{"compound": "cubic SrTiO3", "space_group": "Pm-3m", "system": "Cl interstitial defect (Cl_{i})", "method": "DD-RSH-CAM", "remark": "the guest may have taken a host atom's site", "nearest-neighbor Cl-Ti distance (charge state +1) [Å]": 2.31, "nearest-neighbor Cl-Ti distance (charge state -1) [Å]": 2.37}